Simulation summary

| formula | case | theory | remark | nearest-neighbor Se-S distance (charge state +2) [angstrom] | off-center distance of the Se dopant, charge state +2 [angstrom] | nearest-neighbor Se-Sb distance (charge state -2) [angstrom] | off-center distance of the Se dopant, charge state -2 [angstrom] |
|---|---|---|---|---|---|---|---|
| stibnite Sb₂S₃ | selenium substituting for sulfur (Se_S), 4c site, 3-fold coordinated by antimony, average site–Sb distance 2.75 Å | r²SCAN+rVV10 | this charge state isn't settled | 2.28 | 0.48 | 2.68 | 0.08 |